Calculated properties

We ran DFT-LDA on YSc3O6 in Pmn21 (remark: doubtful: it includes the strain energy of another functional's geometry) and found that its E_form is -3.78 eV atom⁻¹.
When Sc3CuO6 in P-1, #2 is calculated with GGA-PBEsol, the E_form is -2.82 eV atom⁻¹.
When Au3Ag9Sn4 in P3m1, #156 is calculated with r2SCAN+SOC, the E_form is 0.12 eV atom⁻¹.
We ran r2SCAN meta-GGA on CuCd2AlSe4 in I-4, #82 and found that its E_form is -0.75 eV atom⁻¹.
We ran DFT-LDA on Ta2TiNb3Pt2 in C2, #5 (remark: doubtful: it includes the strain energy of another functional's geometry) and found that its E_form is -0.47 eV atom⁻¹.
We ran PET-OMAD-S+D3(BJ) (machine-learned potential) on Te4AsP3S2 in Cm, #8 (remark: doubtful: it relaxed to a cell whose proportions differ from the given one's by over 8%) and found that its E_form is -0.01 eV atom⁻¹.
When MgYAu2 in P4/mmm, #123 is calculated with GGA-PBEsol, the E_form is -0.75 eV atom⁻¹.
When HfMn2Pt9 in P4/mmm, #123 is calculated with GGA-PBEsol, the E_form is -0.57 eV atom⁻¹.
When Ba6TiO8 in Fm-3m, #225 is calculated with GGA-PBEsol (remark: doubtful: two programs disagree under PBEsol), the E_form is -2.76 eV atom⁻¹.
We ran SevenNet-0 (machine-learned potential) on V6ZnHgN in I4/mmm, #139 and found that its E_form is -0.21 eV atom⁻¹.
When AgPd4Sn in F-43m, #216 is calculated with GGA-PBEsol, the E_form is -0.07 eV atom⁻¹.
When Ti3Ir2PdZnIn2 in Amm2, #38 is calculated with BLYP (remark: doubtful: it includes the strain energy of another functional's geometry), the E_form is -0.48 eV atom⁻¹.
When Ag4Sn in I4/m, #87 is calculated with PET-MAD-S 1.6 (machine-learned potential), the E_form is 0.03 eV atom⁻¹.
We ran optB88-vdW on Ti2WAl in P4/mmm, #123 (remark: doubtful: it includes the strain energy of another functional's geometry) and found that its E_form is -0.28 eV atom⁻¹.
We ran r2SCAN meta-GGA on IrCoNiAl3 in Amm2, #38 and found that its E_form is -0.75 eV atom⁻¹.
We ran GAM on In6Ga4AsP5Sb4 in C2, #5 and found that its E_form is -0.07 eV atom⁻¹.
When Hf3Sn5B4N4 in Cm, #8 is calculated with MS0 (remark: doubtful: it includes the strain energy of another functional's geometry), the E_form is -0.12 eV atom⁻¹.
We ran SCAN+rVV10 on CaIrGa6 in P4/mmm (remark: doubtful: it includes the strain energy of another functional's geometry) and found that its E_form is -0.48 eV atom⁻¹.
We ran WC on Na4MgZnCl4Br4 in Immm (remark: doubtful: it includes the strain energy of another functional's geometry) and found that its E_form is -1.73 eV atom⁻¹.
We ran BLYP on Fe3Co2Pt4 in C2/m, #12 (remark: doubtful: it includes the strain energy of another functional's geometry) and found that its E_form is -0.09 eV atom⁻¹.
We ran PET-OMAD-S (machine-learned potential) on Ru4CuAl5 in P4/mmm and found that its E_form is -0.60 eV atom⁻¹.
When NaCuCd4In2S8 in Amm2, #38 is calculated with DFT-LDA (remark: doubtful: it includes the strain energy of another functional's geometry), the E_form is -0.72 eV atom⁻¹.
We ran r2SCAN meta-GGA on ScPd5Ag2 in I4/mmm, #139 and found that its E_form is -0.48 eV atom⁻¹.
We ran PET-OMAD-S (machine-learned potential) on Mg3Zn3Ga2 in Cmcm, #63 and found that its E_form is -0.10 eV atom⁻¹.
We ran GGA-PBEsol on molybdenum(III) oxide in R-3c, #167 and found that its E_form is -1.82 eV atom⁻¹.
We ran OFR2 on YPtAl in Pnma, #62 (remark: doubtful: it includes the strain energy of another functional's geometry) and found that its E_form is -1.19 eV atom⁻¹.
When CoAl (ξ) is measured, the formation enthalpy is -110 kJ/mol. We ran r2SCAN meta-GGA on CoAl in P213 and found that its E_form is -0.34 eV atom⁻¹.
We ran HSE06 hybrid DFT on Ti8Co6PdPt in P2/m, #10 (remark: doubtful: it includes the strain energy of another functional's geometry) and found that its E_form is -0.57 eV atom⁻¹.
When Sc2TeSe in R3m, #160 is calculated with r2SCAN meta-GGA, the E_form is -1.59 eV atom⁻¹.
We ran DFT-LDA on V-phase Sc2AlSi2 and found that its E_form is -0.81 eV atom⁻¹.
We ran rev-vdW-DF2 on Hf2ZrTiPt4S16 in C2/m and found that its E_form is -0.99 eV atom⁻¹.
We ran r2SCAN meta-GGA on BaCu2InS4 in I-42m, #121 and found that its E_form is -0.95 eV atom⁻¹.